Task: estimate the r2SCAN+rVV10 result for a free-standing (100)-cut slab of Pbca TiO2 (brookite) containing 6 layers of metal atoms (indices based on a 9.2 × 5.4 × 5.1 Å unit cell, bare surfaces) (remark: not checked against measurements).
Answer: tensile surface stress along the 5.12 Å in-plane lattice vector (compression negative) -4.38 N/m, transverse surface stress (90° to the 5.12 Å cell axis, tensile > 0) -1.26 N/m and magnitude of the surface stress fxy (x along the 5.12 Å cell edge) 0.00 N/m